HSE06 on r2SCAN geometries run on amorphous In-Zn oxide (In:Zn = 1:5), Zn atom (neighbours O at 1.95, 1.97, 2.06 and 2.16 Å; nearest metal Zn at 2.55 Å; 3.5 Å from the defect) at an O vacancy holding one H (charge 0; as H on metal; the missing O was bonded to 1 In and 3 Zn; nearest metals Zn at 1.7 Å, Zn at 2.0 Å, Zn at 2.2 Å, In at 2.7 Å and Zn at 3.2 Å) (remark: not checked against measurements; a learned potential made the glass; the isotropic part lacks core polarization) finished: isotropic part of the ⁶⁷Zn hyperfine interaction = 27.4 MHz, smallest-magnitude principal value of the ⁶⁷Zn hyperfine tensor = 21.7 MHz, principal value of A(⁶⁷Zn) with the second-largest magnitude = 25.9 MHz, largest-magnitude principal value of the ⁶⁷Zn hyperfine tensor = 34.4 MHz
r2SCAN run on InGaZnO4 in the amorphous state, Zn atom (neighbours O at 1.86, 1.97 and 2.12 Å; H at 1.78 Å; nearest metal In at 3.02 Å; 1.78 Å from the defect) at an O vacancy holding one H (charge 0; as H on metal; the missing O was bonded to 1 In, 1 Ga and 2 Zn; nearest metals Ga at 2.0 Å, Zn at 2.2 Å, In at 2.3 Å, Zn at 2.4 Å and In at 3.5 Å) (remark: not checked against measurements; a learned potential made the glass; it may ionize in a larger cell; the isotropic part lacks core polarization; this form is never the stable one in HSE06) finished: isotropic part of the ⁶⁷Zn hyperfine interaction = 12.7 MHz, smallest-magnitude principal value of the ⁶⁷Zn hyperfine tensor = 11.1 MHz, principal value of A(⁶⁷Zn) with the second-largest magnitude = 11.6 MHz, largest-magnitude principal value of the ⁶⁷Zn hyperfine tensor = 15.4 MHz